GeSi2O6 (C2), Ga substituting for Ge, 1 in 4; PBEsol; net spin magnetization integrated over the cell 1 μ_B; largest local magnetic moment (spin contribution) 0.128 μ_B
monoclinic potassium tetrachloroaurate(III) (P2₁/c), neutral missing chlorine atom (site 2 of 4), supercell size: 24 atoms; PBE (remark: doubtful); net spin magnetization integrated over the cell 1.01 μ_B; largest local magnetic moment (spin contribution) 0.380 μ_B